Simulation summary

ScRh4Ga3 (space group Pmmm, No. 47), neutral Rh vacancy (V_Rh) (next to 6 Ga, 6 Rh and 2 Sc), 32-atom cell, from the pure elements / HSE06 hybrid DFT (remark: doubtful: it includes the strain energy of another functional's geometry) / energy of formation: 2.23 eV
Ir2HgO6 (space group P-31m), neutral Ir vacancy, 27-atom cell, from the pure elements / SCAN (remark: doubtful: it includes the strain energy of another functional's geometry) / energy of formation: 4.11 eV
Al6N5P (space group R3, No. 146) / r2SCAN meta-GGA / calculated band gap: 3.25 eV
Ga3AlPAs3 (space group Pc, No. 7), neutral Ga interstitial (Ga_i), 32-atom cell, from the pure elements / DFT (PBEsol) / energy of formation: 2.30 eV
IrNi2 (space group I4/mmm), Pt substituting for Ni, 1 in 18 / r2SCAN meta-GGA / density of electronic states g(E) within roughly 0.4 eV on either side of the Fermi level: 1.547 states/eV per atom
Sc2Te3(010) surface (space group C2/c, No. 15), 12.2 Å film / SevenNet-l3i5 (machine-learned potential) / E_surf: 0.26 J m-2
LaSbO4 (space group C2/c, No. 15) / rSCAN (remark: doubtful: it includes the strain energy of another functional's geometry) / E_form: -2.63 eV atom⁻¹
Ta2Nb2Ru(101) surface (space group I4/mmm, No. 139), 9.4 Å film / DFT-LDA (remark: doubtful: it includes the strain energy of another functional's geometry) / E_surf: 3.08 J m-2
Pt3In4 (space group R-3m, No. 166), neutral Pt interstitial (Pt_i), 28-atom cell / MGGAC / density of electronic states g(E) within roughly 0.4 eV on either side of the Fermi level: 0.401 states/eV per atom
In6GaSn2(001) surface (space group C2/m, No. 12), 10.1 Å film / HSE06 hybrid DFT / density of electronic states g(E) within roughly 0.2 eV on either side of the Fermi level: 0.319 states/eV per atom
HfVCo4 (space group F-43m, No. 216) / r2SCAN meta-GGA / density of electronic states g(E) within roughly 0.4 eV on either side of the Fermi level: 1.011 states/eV per atom / degree of spin polarisation around EF: -22.94 % / highest spin moment of any atom: 1.658 μB
Hf3TiBi2P2 (space group P3m1, No. 156), Sb-on-Bi substitution (Sb_Bi) (next to 6 Hf), 1 in 8 / DFT-LDA (remark: doubtful: it includes the strain energy of another functional's geometry) / substitutional energy: -0.63 eV
La2AsSe (space group I41/amd), (001) surface, 12.1 Å film / r2SCAN meta-GGA (remark: doubtful) / vacuum work function: 2.59 eV
In2MnNiO6 (space group P21/c) / r2SCAN meta-GGA / net spin moment: 0.50 μ_B/atom
W4MoSi10(001) surface (space group C2/m, No. 12), 14.8 Å film / SCAN+rVV10 (remark: doubtful: it includes the strain energy of another functional's geometry) / E_surf: 2.60 J m-2
Sc4AsS3 (space group I4/mmm, No. 139) / PET-OMAD-S (machine-learned potential) / bulk modulus: 103 GPa